Calculated properties

orthorhombic HfZrTa₂Si₄ in #47
functional: optB86b-vdW
remark: doubtful: it includes the strain energy of another functional's geometry
E_form: -0.35 eV per atom

hexagonal InI in #194
functional: PBEsol
E_form: -0.46 eV per atom
experiment: InI (Cmcm): formation enthalpy = -116.3 kJ/mol (298 K)

hexagonal GaVC₂ in #186
functional: PBEsol
E_form: 0.40 eV per atom

hexagonal TiReSe₄ in #187
functional: LAK
remark: doubtful: it includes the strain energy of another functional's geometry
E_form: -0.55 eV per atom

GaAl2P3 in Cmc21, Cmc21 order with 33% unlike pairs
functional: PBE+D3(BJ)
remark: doubtful: it includes the strain energy of another functional's geometry
E_form: -0.51 eV per atom

orthorhombic Cs₂Ba₂Cl₃Br₃ in #25
functional: PBEsol
E_form: -2.23 eV per atom

orthorhombic Sr₂HfTiO₆ in #25
functional: PBEsol
E_form: -3.34 eV per atom

cubic LiWRu₂ in #225
functional: MACE-MPA-0 (machine-learned potential)
E_form: -0.06 eV per atom